{"compound": "melt-quenched amorphous InGaZnO₄ (quench rate 270 K/ps)", "system": "Zn atom (neighbours O at 1.94, 2.02, 2.05, 2.15 and 2.19 Å; nearest metal Ga at 2.75 Å), defect-free, quenched sample 8", "method": "r²SCAN", "remark": "not checked against measurements; a learned potential made the glass", "initial-state Zn 1s core-level binding energy shift relative to the Zn average in the defect-free film [eV]": -0.31}